## KH2PO4 (space group Fdd2)
DFT-r2SCAN results
r2SCAN electronic dielectric constant: 2.28
experimental value: KH2PO4 (I-42d): electronic permittivity 2.16 (single crystal, at 500 nm, along c, square of index near 500 nm, not long-wavelength limit)

## KMgBr$_{3}$ (space group Pm$\bar{3}$m)
DFT-r2SCAN results
density: 3.37 g/cm^3

## magnesium fluosilicate (space group R$\bar{3}$)
the Bethe-Salpeter equation (on r²SCAN's bands) results
Bethe-Salpeter binding energy E$_{b}$ of the first singlet exciton: 1.937 eV
E(first bright exciton) − E(S$_{1}$): 602 meV
total oscillator strength density of the lowest-lying bright exciton: 1.81 per nm³
lowest bright exciton oscillator strength for optimally polarised light: 2.7 per nm³

## HgSbI (space group Imma)
DFT-r2SCAN results
formation enthalpy: -0.2 eV atom⁻¹